Computed values

| formula | space group | theory | result |
|---|---|---|---|
| Al2MoO6 | P4_2/mnm, No. 136 | r2SCAN | aluminum electric field gradient (V_zz) 0.45 ×10²¹ V/m²; EFG asymmetry parameter η at the Al site 0.22; absolute value of the nuclear quadrupole coupling constant of aluminum 1.58 MHz; max. NQR freq. (Al) 0.470 MHz; molybdenum electric field gradient (V_zz) -3.99 ×10²¹ V/m²; EFG asymmetry parameter η at the Mo site 0.92 |
| LaTiSn3 | P6_3/mmc, No. 194 | r2SCAN | lanthanum electric field gradient (V_zz) -0.61 ×10²¹ V/m²; EFG asymmetry parameter η at the La site 0.00; absolute value of the nuclear quadrupole coupling constant of lanthanum 3.05 MHz; max. NQR freq. (La) 0.654 MHz; titanium electric field gradient (V_zz) -3.66 ×10²¹ V/m²; EFG asymmetry parameter η at the Ti site 0.00 |
| Sc3Si | Pnma, No. 62 | r2SCAN | silicon electric field gradient (V_zz) 1.97 ×10²¹ V/m²; EFG asymmetry parameter η at the Si site 0.79 |
| KCuSeBr6 | C2 | r2SCAN+rVV10 | potassium electric field gradient (V_zz) 0.95 ×10²¹ V/m²; EFG asymmetry parameter η at the K site 0.62; absolute value of the nuclear quadrupole coupling constant of potassium 1.39 MHz; max. NQR freq. (K) 0.737 MHz; copper electric field gradient (V_zz) 3.36 ×10²¹ V/m²; EFG asymmetry parameter η at the Cu site 0.40 |
| C15H13Br2CoN5S | P-1, No. 2 | r2SCAN+rVV10 | cobalt electric field gradient (V_zz) 4.22 ×10²¹ V/m²; EFG asymmetry parameter η at the Co site 0.69; absolute value of the nuclear quadrupole coupling constant of cobalt 42.8 MHz; max. NQR freq. (Co) 8.71 MHz; sulfur electric field gradient (V_zz) 22.1 ×10²¹ V/m²; EFG asymmetry parameter η at the S site 0.25 |
| Zr6CuO | P-1, No. 2 | r2SCAN | copper electric field gradient (V_zz) 3.49 ×10²¹ V/m²; EFG asymmetry parameter η at the Cu site 0.33; absolute value of the nuclear quadrupole coupling constant of copper 18.5 MHz; max. NQR freq. (Cu) 9.44 MHz; oxygen electric field gradient (V_zz) 1.54 ×10²¹ V/m²; EFG asymmetry parameter η at the O site 0.59 |
| Ca3S2Cl2 | C2/m, No. 12 | r2SCAN+rVV10 | sulfur electric field gradient (V_zz) -0.42 ×10²¹ V/m²; EFG asymmetry parameter η at the S site 0.04; absolute value of the nuclear quadrupole coupling constant of sulfur 0.710 MHz; max. NQR freq. (S) 0.355 MHz; chlorine electric field gradient (V_zz) 1.97 ×10²¹ V/m²; EFG asymmetry parameter η at the Cl site 0.01 |
| C9H19O4PSi | P21 | r2SCAN+rVV10 | silicon electric field gradient (V_zz) 3.36 ×10²¹ V/m²; EFG asymmetry parameter η at the Si site 0.14; phosphorus electric field gradient (V_zz) -5.47 ×10²¹ V/m²; EFG asymmetry parameter η at the P site 0.68 |
| C14H14Cl2CuN2O2 | P-1, No. 2 | r2SCAN+rVV10 | nitrogen electric field gradient (V_zz) -6.29 ×10²¹ V/m²; EFG asymmetry parameter η at the N site 0.20; absolute value of the nuclear quadrupole coupling constant of nitrogen 3.11 MHz; max. NQR freq. (N) 2.49 MHz; copper electric field gradient (V_zz) -13.6 ×10²¹ V/m²; EFG asymmetry parameter η at the Cu site 0.18 |
| Zr6RuSi2 | P-62m, No. 189 | r2SCAN | ruthenium electric field gradient (V_zz) 13.0 ×10²¹ V/m²; EFG asymmetry parameter η at the Ru site 0.00; absolute value of the nuclear quadrupole coupling constant of ruthenium 145 MHz; max. NQR freq. (Ru) 43.4 MHz; silicon electric field gradient (V_zz) 2.41 ×10²¹ V/m²; EFG asymmetry parameter η at the Si site 0.00 |
| Rh4CuAl3 | R-3m, No. 166 | r2SCAN | copper electric field gradient (V_zz) -0.45 ×10²¹ V/m²; EFG asymmetry parameter η at the Cu site 0.00; absolute value of the nuclear quadrupole coupling constant of copper 2.38 MHz; max. NQR freq. (Cu) 1.19 MHz |
| Y2Ru3Ga | P6_3/mmc, No. 194 | r2SCAN | yttrium electric field gradient (V_zz) -0.95 ×10²¹ V/m²; EFG asymmetry parameter η at the Y site 0.00; ruthenium electric field gradient (V_zz) -6.00 ×10²¹ V/m²; EFG asymmetry parameter η at the Ru site 0.70; absolute value of the nuclear quadrupole coupling constant of ruthenium 66.7 MHz; max. NQR freq. (Ru) 18.5 MHz |
| BiTiNbO6 | P-31c, No. 163 | r2SCAN | oxygen electric field gradient (V_zz) 3.54 ×10²¹ V/m²; EFG asymmetry parameter η at the O site 0.28; absolute value of the nuclear quadrupole coupling constant of oxygen 2.19 MHz; max. NQR freq. (O) 0.647 MHz |
| Au2InAl2 | P6_3/mmc, No. 194 | r2SCAN | indium electric field gradient (V_zz) 5.27 ×10²¹ V/m²; EFG asymmetry parameter η at the In site 0.00; absolute value of the nuclear quadrupole coupling constant of indium 98.5 MHz; max. NQR freq. (In) 16.4 MHz; aluminum electric field gradient (V_zz) -0.85 ×10²¹ V/m²; EFG asymmetry parameter η at the Al site 0.00 |
| TiNbMo | I4mm, No. 107 | r2SCAN | titanium electric field gradient (V_zz) -0.44 ×10²¹ V/m²; EFG asymmetry parameter η at the Ti site 0.00; absolute value of the nuclear quadrupole coupling constant of titanium 2.65 MHz; max. NQR freq. (Ti) 0.569 MHz; niobium electric field gradient (V_zz) -1.04 ×10²¹ V/m²; EFG asymmetry parameter η at the Nb site 0.00 |
| YCu8Ga4 | I4/mmm, No. 139 | r2SCAN | gallium electric field gradient (V_zz) -3.60 ×10²¹ V/m²; EFG asymmetry parameter η at the Ga site 0.44; absolute value of the nuclear quadrupole coupling constant of gallium 14.9 MHz; max. NQR freq. (Ga) 7.68 MHz |
| V6RhIr | Pm-3, No. 200 | r2SCAN | vanadium electric field gradient (V_zz) 1.17 ×10²¹ V/m²; EFG asymmetry parameter η at the V site 0.85; absolute value of the nuclear quadrupole coupling constant of vanadium 1.47 MHz; max. NQR freq. (V) 0.290 MHz; rhodium electric field gradient (V_zz) 0.00 ×10²¹ V/m²; iridium electric field gradient (V_zz) 0.00 ×10²¹ V/m² |
| Rb2KNaBr4 | P2/m, No. 10 | r2SCAN+rVV10 | potassium electric field gradient (V_zz) 0.75 ×10²¹ V/m²; EFG asymmetry parameter η at the K site 0.66; absolute value of the nuclear quadrupole coupling constant of potassium 1.10 MHz; max. NQR freq. (K) 0.588 MHz; sodium electric field gradient (V_zz) 0.174 ×10²¹ V/m²; EFG asymmetry parameter η at the Na site 0.13 |
| ScCo2Ga3 | P6/mmm, No. 191 | r2SCAN | scandium electric field gradient (V_zz) 4.82 ×10²¹ V/m²; EFG asymmetry parameter η at the Sc site 0.00; absolute value of the nuclear quadrupole coupling constant of scandium 25.7 MHz; max. NQR freq. (Sc) 5.50 MHz; cobalt electric field gradient (V_zz) 4.46 ×10²¹ V/m²; EFG asymmetry parameter η at the Co site 0.00 |
| MgRuO4 | P2_1/c, No. 14 | r2SCAN | magnesium electric field gradient (V_zz) 0.96 ×10²¹ V/m²; EFG asymmetry parameter η at the Mg site 0.85; absolute value of the nuclear quadrupole coupling constant of magnesium 4.60 MHz; max. NQR freq. (Mg) 1.25 MHz; ruthenium electric field gradient (V_zz) 13.2 ×10²¹ V/m²; EFG asymmetry parameter η at the Ru site 0.83 |
| Al2SiS | I-42d, No. 122 | r2SCAN | aluminum electric field gradient (V_zz) -5.17 ×10²¹ V/m²; EFG asymmetry parameter η at the Al site 0.46; absolute value of the nuclear quadrupole coupling constant of aluminum 18.3 MHz; max. NQR freq. (Al) 5.30 MHz; silicon electric field gradient (V_zz) -0.23 ×10²¹ V/m²; EFG asymmetry parameter η at the Si site 0.00 |
| Cu2PS3 | Imm2, No. 44 | r2SCAN | copper electric field gradient (V_zz) -0.79 ×10²¹ V/m²; EFG asymmetry parameter η at the Cu site 0.06; absolute value of the nuclear quadrupole coupling constant of copper 4.21 MHz; max. NQR freq. (Cu) 2.11 MHz; phosphorus electric field gradient (V_zz) -4.99 ×10²¹ V/m²; EFG asymmetry parameter η at the P site 0.57 |
| NaSrInBr6 | P-31c, No. 163 | r2SCAN+rVV10 | sodium electric field gradient (V_zz) 0.04 ×10²¹ V/m²; EFG asymmetry parameter η at the Na site 0.00; absolute value of the nuclear quadrupole coupling constant of sodium 0.101 MHz; max. NQR freq. (Na) 0.051 MHz; strontium electric field gradient (V_zz) 2.41 ×10²¹ V/m²; EFG asymmetry parameter η at the Sr site 0.00 |
| GeOSe | I2_12_12_1, No. 24 | r2SCAN | germanium electric field gradient (V_zz) 3.34 ×10²¹ V/m²; EFG asymmetry parameter η at the Ge site 0.47; absolute value of the nuclear quadrupole coupling constant of germanium 15.8 MHz; max. NQR freq. (Ge) 2.59 MHz; oxygen electric field gradient (V_zz) 12.4 ×10²¹ V/m²; EFG asymmetry parameter η at the O site 0.47 |